Compound	Symmetry	Case	Theory	Remark	Result
Mo2TaTi	P4/mmm, #123	Nb replacing Ta (Nb_Ta), site fraction 1/8	DFT (r2SCAN)	-	N(E) within ~0.4 eV of E_F 1.173 states/eV per atom
Zn9Zr2Y	C2/m, #12	Hf replacing Zr (Hf_Zr), site fraction 1/6	hybrid DFT (HSE06)	-	N(E) within ~0.4 eV of E_F 0.531 states/eV per atom
Ti3Hf4C2N5	R3m, #160	Bi replacing Hf (Bi_Hf) (site 2 of 4), dopant: Bi, 8.33%	DFT (r2SCAN)	-	N(E) within ~0.4 eV of E_F 0.280 states/eV per atom
YMnVSi2	I-4m2	neutral Si-on-Mn antisite, 25-atom cell	DFT (r2SCAN)	doubtful	N(E) within ~0.4 eV of E_F 0.448 states/eV per atom; electron spin polarization in an energy window around E_F -12.43 %; total magnetic moment per cell 2.862 μB; maximum spin magnetic moment on a single atom 3.227 μB
AuSr2	I4/mcm, #140	Cu replacing Au (Cu_Au), site fraction 1/8	r2SCAN+SOC	-	N(E) within ~0.4 eV of E_F 0.740 states/eV per atom
CoRhMg2Sb2	C2/c, #15	Bi replacing Sb (Bi_Sb), site fraction 1/8	DFT (r2SCAN)	-	N(E) within ~0.4 eV of E_F 0.455 states/eV per atom; electron spin polarization in an energy window around E_F 1.65 %; total magnetic moment per cell 5.004 μB; maximum spin magnetic moment on a single atom 1.298 μB
Al2Ti	P63/mmc, #194	Mn replacing Ti (Mn_Ti), site fraction 1/12	MVS	-	N(E) within ~0.4 eV of E_F 0.396 states/eV per atom; electron spin polarization in an energy window around E_F 3.32 %; total magnetic moment per cell 2.218 μB; maximum spin magnetic moment on a single atom 3.909 μB
VTi	P4/nmm, #129	Hf replacing Ti (Hf_Ti), site fraction 1/16	TM	-	N(E) within ~0.4 eV of E_F 1.548 states/eV per atom
Ni12TiSb3	P4/mmm, #123	-	DFT (PBEsol)	-	N(E) within ~0.4 eV of E_F 0.669 states/eV per atom; G_VRH 79.80 GPa; E_VRH 211.1 GPa; single-crystal elastic constant C11 291.0 GPa; single-crystal elastic constant C12 147.4 GPa; single-crystal elastic constant C13 158.4 GPa
Pt2B	P63/mmc	F substituting for B, 1 in 8	MS-PBEl	-	N(E) within ~0.4 eV of E_F 0.484 states/eV per atom
CoPtGe	P3m1, #156	neutral Ge-on-Pt antisite defect (Ge_Pt) (14-fold site), calculated in a cell of 36 atoms	DFT (PBEsol)	doubtful	N(E) within ~0.4 eV of E_F 0.729 states/eV per atom
Ag3Pd13	Amm2, #38	Au replacing Pd (Au_Pd) (site 5 of 7), site fraction 1/26	HSEsol	-	N(E) within ~0.4 eV of E_F 0.950 states/eV per atom